the ZrNi3(10-11)/TaO2(100) interface was studied in r2SCAN+rVV10, where its work of separation equals 2.57 J/m^2, its shortest interatomic distance across the interface equals 1.93 Å and its work function difference (ZrNi3 minus TaO2) equals -0.827 eV.